First-principles data

Hf<sub>4</sub>Zr<sub>4</sub>Mo<sub>3</sub>WIr<sub>4</sub> (P-43m) (-1.5% isotropic strain within the (001) plane) was studied in DFT-r2SCAN, where its density equals 13.87 g/cm³, its mean distance to the nearest neighbour equals 2.823 Å, its shortest distance from Mo to its first shell of neighbours equals 2.823 Å, its longest distance from Mo to its first shell of neighbours equals 2.825 Å and its strain normal to the (001) plane equals 1.131 %.